First-principles data

According to PBEsol, monoclinic CoNi3Si4 in Pm, monoclinic (+1% (100) biaxial strain) has a cell volume per atom of 11.8 Å3/atom.
At the PBEsol level, trigonal BePbSSe in P3m1, trigonal shows a heat of formation of -0.49 eV/atom.
According to rev-vdW-DF2, orthorhombic ordered W0.25Mo0.75Te2 in Imm2, orthorhombic has a lattice constant a of 3.535 Å, a unit cell dimension b of 28.14 Å, a lattice parameter c of 6.123 Å, a density of 8.139 g/cm3, a mean nearest-neighbour (NN) spacing of 2.732 Å and a shortest Mo–neighbor distance in the first coordination shell of 2.731 Å.
According to PBEsol, Nd2O2S in P-3m1 (on the lattice of Nd2O2Se) has a magnetization M of 1.20 μB per atom.
According to PBEsol, a nanosheet of MgCl2 has a mean nearest-neighbour (NN) spacing of 2.498 Å, a vertical distance between the top and bottom atoms of 2.744 Å, a lattice constant a of 3.616 Å and a mean distance between the magnesium site and the 6 closest atoms of 2.498 Å.
At the PBEsol level, orthorhombic Co3IrSi8 in Cmmm, orthorhombic shows a density of 6.246 g/cm3, a mean nearest-neighbour (NN) spacing of 2.306 Å, a lattice constant a of 7.606 Å, a unit cell dimension b of 10.91 Å, a lattice parameter c of 3.803 Å and a mean distance between the iridium site and the 8 closest atoms of 2.434 Å.
In the lab, unstrained ZrV2 (Fd-3m) shows a band gap of 0 eV (a metal, no gap). At the LDA level, C15 ZrV2 in Fd-3m (-1.2% biaxial strain in the (001) plane) shows a calculated electronic band gap of 0.00 eV.
At the PBE level, tetragonal LaRu2As2 in I4/mmm, tetragonal shows an average DOS within approximately ±0.2 eV of the Fermi level of 0.532 states/eV per atom.
At the PBE level, tetragonal Sr2TiSnO6 in P4/mmm, tetragonal shows a calculated electronic band gap of 2.74 eV.
According to PBE, tetragonal TlGaBi2 in P4/mmm, tetragonal has a cell volume per atom of 29.1 Å3/atom.
Experimentally, ZnS (wurtzite, P63mc) has a density of 4.088 g/cm³. According to r2SCAN, ZnS in P3m1 has a lattice constant a of 3.809 Å, a lattice parameter c of 24.90 Å, a density of 4.138 g/cm3, a mean nearest-neighbour (NN) spacing of 2.333 Å, a shortest S–neighbor distance in the first coordination shell of 2.332 Å and a d_max from S to its first coordination shell of 2.338 Å.
In experiments on YSb (Fm-3m), the bulk modulus is 66 GPa (NaCl type). According to RPBE, B1 YSb has a compression modulus of 57 GPa.
At the SevenNet-0 (machine-learned potential) level, rhombohedral Ag2TaNbO6 in R3, rhombohedral shows a lowest zone-center optical phonon frequency (negative if imaginary) of 49.14 cm⁻¹.
According to PBE, MgCo2O3 in Cmc21 has a magnetization M of 1.00 μB per atom.
At the revPBE level, monoclinic HfGeSi4N8 in Pm, monoclinic (remark: doubtful: it includes the strain energy of another functional's geometry) shows a heat of formation of -0.66 eV/atom.
According to PBE, monoclinic LiNbO3 in C2/m, monoclinic (-1.5% (010) biaxial strain) has a d_max from O to its first coordination shell of 2.081 Å and an out-of-plane strain normal to (010) of 0.574 %.